Within HSE06, wurtzite AlN with Ca on 25% of the cation sites and Zr on 25% of the cation sites (stress-free, one quasi-random Al24Ca12Zr12N48 cell) (remark: the same calculation in r2SCAN+rVV10 missed its lab check) is found to have an electromechanical coupling factor kt² of 28.2 %.
Within r2SCAN + transition-state theory with r2SCAN vibrations, HfSi2 (hafnium disilicide) (Cmcm) (0.2 at.% Hf-rich) (remark: this method missed its lab check on diffusion in compounds; a lower path may exist) is found to have a diffusion activation energy Q of Hf along [010] for net transport, not tracer diffusion, at 300 °C of 3.75 eV, a log10 of the mass-transport (non-tracer) diffusion coefficient of Hf along the b axis in cm²/s at 100 °C of -57.0, a log10 of the mass-transport (non-tracer) diffusion coefficient of Hf along the b axis in cm²/s at 300 °C of -39.3, a log10 of the mass-transport (non-tracer) diffusion coefficient of Hf along the b axis in cm²/s at 400 °C of -34.4, a D0,b(Hf), net-transport diffusion coefficient, not tracer of 5e-07 cm²/s and an activation volume ΔV* of the net-transport diffusion coefficient of Hf along b (not the tracer coefficient) of -1.57 atomic volumes.
Within LAK + Landauer transport, the asymmetric 41.0° grain boundary (1 -11 7)/(3 -3 1) (Σ57) in CsCl-type NiAl (remark: the same calculation in r2SCAN missed its lab check on pure metals' clean boundaries; a form of nearly equal energy has another resistance) is found to have an areal resistance of 1.09 fΩ m², an average reflection probability R for electrons incident from the (1 -11 7) grain of 52.4 %, an average reflection probability R for electrons incident from the (3 -3 1) grain of 53.4 % and a Landauer–Büttiker conductance per unit area of 0.4869 ×10¹⁵ S/m².
Within PBEsol ΔSCF on r2SCAN+rVV10 geometries, a C atom (in C2H5O; bonded to 3 H and C) of reacted EtOH (split into C2H5O (on Hf) and H (on O)) on bare monoclinic HfO2(001) (coverage 0.95 per nm²) (remark: not checked against measurements; the surface is metastable, as it has a lower form; other products may be lower) is found to have a core-level C 1s binding-energy shift (relative to C bonded to 3 H and C in gaseous EtOH) of -0.49 eV.
A15 Ta3Sn (r2SCAN-relaxed structure) was studied in r2SCAN + Boltzmann transport with a constant mean free path (remark: not checked against measurements), where its transverse ordinary magnetoresistance Δρ/ρ0 (three-axis mean, B × mean free path = 100 T·nm) equals 1.5 %, its transverse ordinary magnetoresistance Δρ/ρ0 (three-axis mean, B × mean free path = 1000 T·nm) equals 47 %, its longitudinal orbital MR ratio [ρ(B) − ρ(0)]/ρ(0) at Bℓ = 100 T nm, three-axis mean equals 0.58 % and its longitudinal orbital MR ratio [ρ(B) − ρ(0)]/ρ(0) at Bℓ = 1000 T nm, three-axis mean equals 12 %.
the gas-phase dissociative electron attachment e⁻ + CF3CH2CHF2 → CHF2CHCF3⁻ + H (parent molecule: 1,1,1,3,3-pentafluoropropane) was studied in B2GP-PLYP-D3(BJ)//ωB97X-D3(BJ) (remark: not checked against measurements), where its reaction threshold energy from thermochemistry at 0 K equals 2.00 eV.
The reaction In* + 3 F* + 2 SiH4(g) → In vacancy + InH2F(g) + 2 SiH3F(g) at a top In atom (originally bonded to 6 F) on InF3 (01-12) (1.17 nm² slab cell) was studied in HSE06-D3(BJ)//r2SCAN+rVV10 (remark: r2SCAN+rVV10 missed its lab check on which materials etch), where its energy of the overall reaction per atom removed equals 3.10 eV.
a regular Si-O bond near the interface of amorphous SiO2 on amorphous InGaZnO4 (0.4 Å into the amorphous InGaZnO4 from interface 1, total charge 0, reaction: among the atoms of Si-O + a free H atom, a step that breaks In-O, In-O and Zn-O and forms In-O, Zn-O, Zn-O and O-H) was studied in HSE06 (remark: one path at one site in one model; not checked against measurements), where its energy of the initial state relative to the neutral site alone and a free H atom equals 0.50 eV.
Within r2SCAN ΔSCF on r2SCAN+rVV10 geometries, a C atom (bonded to H, 2 C and Ru; one of 7 alike) of intact adsorbed Ru(EtCp)2 on Ru(0001), with a quarter layer of O in hcp hollows (2×2) (coverage 0.99 per nm²) (remark: not checked against measurements; the hole is probably overscreened in this small cell) is found to have a ΔEB(C 1s) after adding the work function Φ of the adsorbate-free surface, relative to C bound to H, 2 C and Ru in gaseous (EtCp)2Ru (1.43, 1.43 and 2.18 Å from its non-H neighbors) of 0.04 eV and a final-state (screening) part of the C 1s shift (relative to C bonded to H, 2 C and Ru in gaseous Ru(EtCp)2, 1.43, 1.43 and 2.18 Å from its heavy neighbours, after adding the adsorbate-free surface's work function) of -1.32 eV.
Within PBE0-D3(BJ)//ωB97X-D3(BJ), the gas-phase dissociation GeH3(iBu) → GeH3 + iBu (remark: not checked against measurements) is found to have a ΔE_diss(0 K) of 3.10 eV.
The reaction O-H* + HfCl4 → O-HfCl3* + HCl on a-SiO2 slab with 4.1 surface OH per nm² (1.45 nm² supercell, gas pressure 10 Pa) was studied in transition-state theory on HSE06-D3(BJ)//r2SCAN+rVV10 (remark: r2SCAN+rVV10 missed its lab check on sticking probabilities; one patch of a glass that a learned potential made; the slab has a lower form), where its log10 of the net rate per site in s⁻¹ at 150 °C, ignoring competing reactions equals 4.2, its log10 of the net rate per site in s⁻¹ at 250 °C, ignoring competing reactions equals 4.1, its log10 of the net rate per site in s⁻¹ at 350 °C, ignoring competing reactions equals 4.0 and its log10 of the net rate per site in s⁻¹ at 450 °C, ignoring competing reactions equals 3.9.
RuAl (ruthenium monoaluminide) (Pm-3m) ((110)[001] shear at a constant hydrostatic pressure of 8 GPa, other stress components relaxed, stress and strain relative to the hydrostatic state) was studied in r2SCAN (remark: run without spin, though a magnetic state lies lower at the highest stress; past the first instability in r2SCAN), where its strain normal to the shear plane at 21% shear strain equals 4.8 %, its strain normal to the shear plane at 24.5% shear strain equals 6.1 %, its strain normal to the shear plane at 28% shear strain equals 7.2 % and its strain normal to the shear plane at 31.5% shear strain equals 8.3 %.
Disorder due to antisite defects in Pd2Si (dipalladium silicide) (P-62m) (LRO parameter 0.50, ordered = 1, random = 0) was studied in LDA on PBEsol geometries (remark: the lattice partly rebuilt itself on relaxing; a cell changed shape, which a film might not allow), where its Fermi-level DOS per atom equals 0.33 states/(eV atom) and its total energy per atom referenced to the perfect lattice equals 0.212 eV per atom.
the gas-phase reaction Bi(NEt2)3 + H2O → Bi(NEt2)2(OH) + HNEt2 was studied in PBE0-D3(BJ) (remark: not checked against measurements), where its enthalpy of reaction at 298 K equals -27.5 kJ mol⁻¹ and its reaction entropy at 298 K and 1 bar equals 45 J/(mol K).
Within CCSD(T)//ωB97X-D3(BJ), the gas-phase dissociative electron attachment e⁻ + Si(iPr)F3 → SiF3⁻ + iPr (remark: not checked against measurements) is found to have a reaction threshold energy from thermochemistry at 0 K of 1.66 eV.
gaseous CrH2⁺ (sextet, rearranged, cation of: chromium dihydride) was studied in ωB97X-D3(BJ), where its minimum interatomic separation between Cr and H equals 2.063 Å and its angle subtended at Cr by two H atoms equals 21 degrees.
An O atom (bonded to 1 In, 1 Ga and 2 Zn; 2.80 Å from the defect) at an O vacancy (charge +2; the missing O was bonded to 1 In, 1 Ga and 1 Zn; nearest metals In at 2.2 Å, Zn at 2.3 Å, Ga at 2.8 Å, Zn at 3.1 Å and Zn at 3.4 Å) in amorphous multicomponent oxide with In, Ga and Zn cations in a mole ratio of 1:1:4 was studied in r2SCAN (remark: not checked against measurements; a learned potential made the glass; without the cell's charged background, about 0.2 eV higher per unit of positive charge; with the core hole its sign may differ), where its initial-state O 1s core-level binding energy shift relative to the O average in the defect-free film equals 1.05 eV and its change in the atom's initial-state O 1s binding energy on introducing the defect equals 0.36 eV.
Within LAK, RhBi3 (Pnma) (r2SCAN-optimized geometry with lattice parameters b < a < c) (remark: without dispersion, so weakly bound layers or chains may lie too far apart) is found to have a ballistic-limit conductance per cross-sectional area, current crossing the (111) plane of 0.383 ×10¹⁵ S/m².
Within r2SCAN, an O atom (bonded to 3 In and 1 Ga; 3.11 Å from the defect) at an O vacancy (charge 0; the missing O was bonded to 2 In and 2 Zn; nearest metals In at 2.0 Å, In at 2.2 Å, Zn at 2.6 Å, Zn at 3.1 Å and In at 3.7 Å) in amorphous In-Ga-Zn oxide (In:Ga:Zn = 2:1:2) (remark: not checked against measurements; a learned potential made the glass; it may ionize in a larger cell; with the core hole its sign may differ) is found to have an initial-state O 1s core-level binding energy shift relative to the O average in the defect-free film of -0.11 eV and a change in the atom's initial-state O 1s binding energy on introducing the defect of -0.17 eV.
A surface Co atom (bonded to 9 Co, and to Mo of the adsorbate; level with the adsorbate-free surface's top heavy atom) beside reacted MoO2Cl2 (split into ClMoO2 (on Co) and Cl (on Co)) on pristine cobalt (0001) substrate (adsorbate coverage of 1.19 per nm²) was studied in r2SCAN ΔSCF on r2SCAN+rVV10 geometries (remark: its lab check passed, but had no case like this; other products may be lower; about the mean of a spin-split line), where its ΔBE(Co 2p3/2) vs. the substrate peak equals 0.14 eV, its initial-state term of ΔEB(Co 2p3/2) relative to the substrate line equals 0.01 eV and its Co 2p3/2 final-state shift vs. the substrate line equals 0.13 eV.
Within ωB97M-V//ωB97X-D3(BJ), the gas-phase dissociative electron attachment e⁻ + TiMeF → TiMe + F⁻ (remark: not checked against measurements) is found to have a reaction threshold energy from thermochemistry at 0 K of 3.06 eV.
An O atom (neighbours Ga at 1.84 Å (which has 4 O), Zn at 1.84 Å (3 O), Zn at 1.90 Å (4 O); 3.41 Å from the defect) at an O vacancy holding one H (charge +1; as H on metal; the missing O was bonded to 4 Zn; nearest metals Zn at 1.7 Å, Zn at 2.1 Å, Zn at 2.8 Å, Zn at 3.2 Å and Zn at 3.6 Å) in amorphous GaZnO_x (Ga/Zn = 1/5) was studied in r2SCAN (remark: such values missed their lab check; a learned potential made the glass; includes a lasting rearrangement of the glass), where its ¹⁷O quadrupole coupling constant (C_Q) equals 6.14 MHz and its asymmetry parameter of the nuclear quadrupole interaction equals 0.16.
Within r2SCAN+rVV10, the reaction SiH4(g) → SiH3* + H* (dissociative adsorption) at neighbouring atoms of two dimers in one row (bare Si and bare Si) on otherwise hydrogen-terminated Si(001) 2x1 surface (in-plane supercell area 2.36 nm²) (remark: the saddle may be that of another motion) is found to have a R(Si-Si) in the transition-state geometry, new bond of 3.40 Å, a R(H-Si) in the transition-state geometry, new bond of 1.88 Å, a d(Si–H) at the TS (bond cleaved) of 1.58 Å and a lower limit of the transition-state imaginary frequency of 45 cm-1.
Within ωB97M-V//PBE0-D3(BJ), the gas-phase reaction CH3CH2OH → CH3CHOH + H (remark: not checked against measurements) is found to have an enthalpy of reaction at 298 K of 392.1 kJ mol⁻¹.